- Ga4AlP5 (space group Cm, monoclinic), (001) biaxial strain, ε = +2%: DFT-PBEsol direction-averaged hole mass mh (harmonic mean) 0.202 m_e